BEEF-vdW predicts that Pd at the Rh position in IrNi2Rh in #119 (sublattice concentration 1/9) (remark: doubtful: it includes the strain energy of another functional's geometry) has a substitution energy of 0.5 eV.
PET-OMat-S (machine-learned potential) predicts that Ba at the Sr position in O6SrTa3 in #160 (sublattice concentration 1/5) has a substitution energy of 0.4 eV.